Simulation summary

r²SCAN predicts that a neutral Te-on-Cl antisite in vacancy-ordered double perovskite Cs2TeCl6 [Fm-3m] (36-atom cell) has a net spin moment of the cell of 1 μB and a largest spin moment on one atom of 0.460 μB.
r²SCAN predicts that Zn substituting for Ru in RuLaBa2O6 [R-3] (1 in 4) (remark: not the ground state; doubtful) has a net spin moment of the cell of 8.074 μB.
PBEsol+D3(BJ) gives Te substituting for Br in MgRbSbBr6 [P312] (5.56% Te) a net spin moment of the cell of 1 μB and a largest spin moment on one atom of 0.354 μB.
HISS predicts that Al substituting for Ni in NiPdK2H6 [P-3m1] (1 in 6) (remark: doubtful) has a net spin moment of the cell of 1 μB and a largest spin moment on one atom of 0.378 μB.
r²SCAN predicts that Ti substituting for La in AlLaB2O6 [R-3] (1 in 4) has a net spin moment of the cell of 1 μB and a largest spin moment on one atom of 0.858 μB.
r²SCAN predicts that Sb substituting for Se in CdAl4P4Se [R3m] (1 in 4) (remark: doubtful: the moment doesn't fit the electron count, so bands are partly filled on this k-mesh) has a net spin moment of the cell of 0.778 μB and a largest spin moment on one atom of 0.223 μB.
AM05 gives Mg8O2AsS5 [Cm] (far pair) a net spin moment of the cell of 2 μB and a largest spin moment on one atom of 0.324 μB.
PBEsol+SOC gives a neutral Np vacancy defect in NpOS [P4/nmm] (24-atom cell) a net spin moment of the cell of 14.88 μB, a largest spin moment on one atom of 2.392 μB and a largest orbital moment on one atom, in size of 2.428 μB.
r²SCAN gives P substituting for O (site 4 of 4) in GaInCu2O4 [Imm2] (1 in 16) (remark: doubtful: the run may have ended in a false, metastable or unconverged electronic or spin state) a net spin moment of the cell of 0.125 μB and a largest spin moment on one atom of 0.023 μB.
GGA-PBEsol predicts that a neutral Y vacancy defect in LaYO3 (lanthanum yttrium oxide) [P-6m2] (45-atom cell) (remark: doubtful: the moment doesn't fit the electron count, so bands are partly filled on this k-mesh) has a net spin moment of the cell of 2.86 μB and a largest spin moment on one atom of 0.135 μB.
r²SCAN predicts that a neutral native W interstitial in W2ZnLa2Ba2O12 [R-3] (38-atom cell) has a net spin moment of the cell of 2 μB.
GGA-PBEsol gives Bi substituting for Ni in NiMg3O4 [Pm-3m] (1 in 8) a net spin moment of the cell of 1.096 μB and a largest spin moment on one atom of 1.252 μB.